Computed values

With HSE06, as a correction to r²SCAN+rVV10, we obtain for the (01-15) surface of InF3 in R-3c (remark: about 1.0 eV less on a face of like energy) an ionization energy (HSE06) of 12.33 eV and an electron affinity χ of the lowest-energy surface calculated with HSE06 of 5.84 eV.
Calculations on the Tl3Lu2AlCl18 (001) surface in P2_12_12, orthorhombic with HSE06, as a correction to r²SCAN yield an ionization energy (HSE06) of 9.30 eV and an electron affinity (EA) from the HSE06 hybrid functional of 6.74 eV.
Calculations on the (010) surface of SrNb2O6 in Pbcn (against: SiC) with HSE06, as a correction to r²SCAN yield an ionization energy (HSE06) of 8.42 eV and an electron affinity (EA) from the HSE06 hybrid functional of 2.94 eV.
Calculations on the (001) surface of Rb4LiSc2CuP4 in P-42m with HSE06, as a correction to r²SCAN+rVV10 yield an ionization energy (HSE06) of 1.48 eV and an electron affinity χ of the lowest-energy surface calculated with HSE06 of -0.58 eV.
Calculations on the BiScO4 (012) surface in Pca2_1, orthorhombic with HSE06, as a correction to r²SCAN yield an ionization energy (HSE06) of 8.29 eV and an electron affinity (EA) from the HSE06 hybrid functional of 5.75 eV.
With HSE06, as a correction to r²SCAN+U+rVV10, we obtain for the (0001) surface of MnMoO4 in R-3 an ionization energy (HSE06) of 8.44 eV and an electron affinity χ of the lowest-energy surface calculated with HSE06 of 4.98 eV.
With HSE06, as a correction to r²SCAN+rVV10, we obtain for the TlBi2B5O12 (001) surface in Pnma, orthorhombic an ionization energy (HSE06) of 8.31 eV.
With HSE06, as a correction to r²SCAN+rVV10, we obtain for the (011) surface of HgOS in Ama2 an ionization energy (HSE06) of 7.30 eV and an electron affinity (EA) from the HSE06 hybrid functional of 4.30 eV.
With HSE06, as a correction to r²SCAN+rVV10, we obtain for the (100) surface plane of WO2(SO4) in P2_1/c, monoclinic an ionization energy (HSE06) of 10.38 eV and an electron affinity χ of the lowest-energy surface calculated with HSE06 of 7.13 eV.
Calculations on the ordered W0.5Mo0.5S2 (100) surface in Pmma, orthorhombic (against: TiO2) with HSE06, with the vacuum from r²SCAN+rVV10 yield an ionization energy (HSE06) of 5.60 eV and an electron affinity (EA) from the HSE06 hybrid functional of 4.18 eV.
Calculations on the (01-12) surface plane of lithium hexafluoroniobate (LiNbF6) in R-3, rhombohedral with HSE06, with the vacuum from r²SCAN+rVV10 yield an ionization energy (HSE06) of 12.05 eV and an electron affinity χ of the lowest-energy surface calculated with HSE06 of 4.44 eV.
Calculations on the (001) surface of PbBi6O4(PO4)4 in P-1 (against: InP) with HSE06, as a correction to r²SCAN (remark: about 0.9 eV less on a face of like energy) yield an ionization energy (HSE06) of 7.31 eV and an electron affinity (EA) from the HSE06 hybrid functional of 2.54 eV.
With HSE06, as a correction to r²SCAN, we obtain for the (11-20) surface of Ca3WO6 in R3 (against: GaN) (remark: a learned potential puts a cut that couldn't be used 0.31 J/m² lower) an ionization energy (HSE06) of 7.39 eV and an electron affinity (EA) from the HSE06 hybrid functional of 2.30 eV.
With HSE06, as a correction to r²SCAN+rVV10, we obtain for the (100) surface plane of lithium bichromate (Li2Cr2O7) in P2_1/c, monoclinic (remark: about 0.4 eV less on a face of like energy) an ionization energy (HSE06) of 9.52 eV and an electron affinity χ of the lowest-energy surface calculated with HSE06 of 5.59 eV.
Calculations on the (0001) surface plane of gallia (Ga2O3) in P-3m1, trigonal with HSE06, as a correction to r²SCAN+rVV10 (remark: the crystal distorts in a learned potential) yield an ionization energy (HSE06) of 9.61 eV and an electron affinity (EA) from the HSE06 hybrid functional of 7.67 eV. Experimentally, Ga2O3 (C2/m) has an electron affinity of 4 eV.
Calculations on the (001) surface of BiCuF8 in P-1 with HSE06, as a correction to r²SCAN+rVV10 yield an ionization energy (HSE06) of 12.33 eV and an electron affinity χ of the lowest-energy surface calculated with HSE06 of 8.79 eV.